According to PBE, the (101) surface of SrBaH4 (P4/mmm) (10.6 Å film) has a surface formation energy of 0.25 J/m².
According to PBEsol, orthorhombic ordered Zr0.5Ti0.5Si (Pmc2_1) has a minimum optical phonon frequency ω_min at the Γ point (imaginary modes negative) of 144.4 cm^-1.
At the PBE0@PBE level, a v_O^0 center in rutile hafnia (P4_2/mnm) (calculated in a cell of 24 atoms) shows a theoretical widest DOS gap near the Fermi level E_F of 3.433 eV and a theoretical occupied-unoccupied gap of 2.773 eV. In the lab, undoped HfO2 (amorphous) shows a band gap of 5.7 eV (electron energy loss spectroscopy).
At the PET-OMat-S (machine-learned potential) level, the (001) surface of Ni2GeSi (P21) (9.4 Å film) shows a surface formation energy of 0.74 J/m².
At the WC level, MoVS4 (P-6m2) shows a DOS within ~0.4 eV of E_F of 0.348 states/eV per atom, a spin polarisation of the electronic states near the Fermi level of -12.59 % and a largest on-site spin moment of 0.459 Bohr magnetons.
At the WC level, cubic InMo (Pm-3m) (remark: doubtful: it includes the strain energy of another functional's geometry) shows a ΔE_mix vs. Im-3m Mo and Im-3m In of 547.2 meV atom⁻¹.
At the HSE06 level, tetragonal Ba2CaMoO6 (I4/m) shows a theoretical widest DOS gap near the Fermi level E_F of 3.643 eV and a theoretical occupied-unoccupied gap of 3.643 eV.
According to PBE+D3(BJ), an isolated sheet of alpha-bismuth(III) selenide (3 monolayers) has an average nearest-neighbour interatomic distance of 2.904 Å, a vertical distance between the top and bottom atoms of 26.03 Å and a mean layer spacing of 9.508 Å.
At the MACE-MPA-0 (machine-learned potential) level, a v_Ge^0 center (site 2 of 2) in tetragonal ordered Si0.5Ge2.5N4 (I-4) (pure-element reservoirs, 28-atom supercell) shows a formation energy E_f of 8.33 eV.
According to LDA, a v_K^0 center in elpasolite (dipotassium sodium hexafluoroaluminate) (pure-element reservoirs, 40-atom supercell) (remark: doubtful: it includes the strain energy of another functional's geometry) has a formation energy E_f of 7.15 eV.
At the r2SCAN level, tetragonal ordered Ba2RuTa0.5Nb0.5O6 (I4/mmm) shows a net magnetic moment μ of 0.12 μB/atom.
According to PBE, the (0 1 0) surface of orthorhombic AgBiS (Pnma) (thickness t = 8.8 Å) has a surface formation energy of 0.29 J/m².